First-principles data

compound, space group, case, functional, remark, result
tetragonal Ag8Cr, I4/mmm, -, r2SCAN, -, N(E) within ~0.4 eV of E_F 0.280 states/eV per atom; maximum site-projected spin moment 4.125 Bohr magnetons
tetragonal Ni5AuTe8, I-4m2, "Zn_Ni defect (4-fold site), 1 in 10", PBEsol, -, N(E) within ~0.4 eV of E_F 0.605 states/eV per atom
monoclinic Fe9Nb2La, C2/m, -, BEEF-vdW, -, N(E) within ~0.4 eV of E_F 1.115 states/eV per atom; spin polarization near the Fermi level -17.95 %; maximum site-projected spin moment 2.203 Bohr magnetons
hexagonal CuYSi, P6_3/mmc, -, LDA, -, N(E) within ~0.4 eV of E_F 0.485 states/eV per atom
hexagonal InNi3, P6_3/mmc, "Mo_In defect, 1 in 6", r2SCAN, -, N(E) within ~0.4 eV of E_F 1.014 states/eV per atom; spin polarization near the Fermi level -5.66 %; net magnetic moment of the simulation cell (spin only) 0.593 Bohr magnetons; maximum site-projected spin moment 0.083 Bohr magnetons
trigonal Zn3PdPt2Zr3, P31m, "Hg_Zn defect, 1 in 9", r2SCAN, -, N(E) within ~0.4 eV of E_F 0.586 states/eV per atom
tetragonal Pd4CaSr2Sb3, P-4m2, "neutral v_Sb defect (5-fold site), 30-atom cell", optB88-vdW, -, N(E) within ~0.4 eV of E_F 0.481 states/eV per atom
Zr2VCo3, R-3m, -, PBEsol+SOC, -, N(E) within ~0.4 eV of E_F 1.065 states/eV per atom
α′-FeCo, -, "substitutional vanadium impurity at the Co site, 1 in 16", optPBE-vdW, doubtful, N(E) within ~0.4 eV of E_F 0.991 states/eV per atom; spin polarization near the Fermi level -60.54 %; net magnetic moment of the simulation cell (spin only) 64.97 Bohr magnetons; maximum site-projected spin moment 2.619 Bohr magnetons
cubic Pb3ZnSe4, Pm-3m, -, PBEsol, doubtful, N(E) within ~0.4 eV of E_F 0.215 states/eV per atom
monoclinic GaIn6Te4Se3, Cm, "neutral Se_Te defect (site 2 of 4), 42-atom cell", LAK, -, N(E) within ~0.4 eV of E_F 0.344 states/eV per atom
D019 Co3Mo, P6_3/mmc, -, BLYP, -, N(E) within ~0.4 eV of E_F 1.007 states/eV per atom; spin polarization near the Fermi level -0.81 %; maximum site-projected spin moment 0.201 Bohr magnetons
θ-Al2Cu, I4/mcm, -, AM05, -, N(E) within ~0.4 eV of E_F 0.339 states/eV per atom
trigonal In3La9O2, P-3m1, "neutral v_La defect (13-fold site), 28-atom cell", r2SCAN, -, N(E) within ~0.4 eV of E_F 0.871 states/eV per atom
Sc5Ge3, P63/mcm, "Na substituting for Ge, 1 in 12", LDA, -, N(E) within ~0.4 eV of E_F 0.836 states/eV per atom
Hf2NbCr2C5, R3m, "neutral Nb vacancy, 40-atom cell", PBEsol, -, N(E) within ~0.4 eV of E_F 0.444 states/eV per atom; spin polarization near the Fermi level 24.44 %; maximum site-projected spin moment 0.978 Bohr magnetons
monoclinic SnAu2Pd3As2, Cm, -, HSE06, -, N(E) within ~0.4 eV of E_F 0.294 states/eV per atom
tetragonal SnCuHf, I4/mmm, "Pb_Sn defect, 1 in 10", r2SCAN+rVV10, -, N(E) within ~0.4 eV of E_F 0.346 states/eV per atom
tetragonal SnIr4Sr2Sb3, P-4m2, -, HSE06, -, N(E) within ~0.4 eV of E_F 0.393 states/eV per atom
Hf4BC3, Pm-3m, "neutral C interstitial, 32-atom cell", AM05, -, N(E) within ~0.4 eV of E_F 0.217 states/eV per atom
MoPt2SiGe2, Pmc21, -, HISS, -, N(E) within ~0.4 eV of E_F 0.169 states/eV per atom
tetragonal CuPt2Y, I4/mmm, -, HSE06, -, N(E) within ~0.4 eV of E_F 0.267 states/eV per atom
hexagonal Ba2Zn2GeSn, P-6m2, "Bi_Sn defect, 1 in 4", r2SCAN+SOC, -, N(E) within ~0.4 eV of E_F 0.367 states/eV per atom
triclinic Ni13V2, P-1, "neutral Va_Ni defect (site 4 of 7), 30-atom cell", HSE06, -, N(E) within ~0.4 eV of E_F 0.693 states/eV per atom